DFT results

Formula	Case	Functional	Bond distance of the new In–F bond in the final state [Å]
InP(100)-(2×2), ending in P dimers with one H each	etch step *In + *PH2 + HF(g) → *In-F + PH3(g) (HF turning PH2 into PH3; once the site has reacted with 1 HF), simulation cell with a 1.39 nm² cross-section parallel to the surface	r²SCAN+rVV10	2.21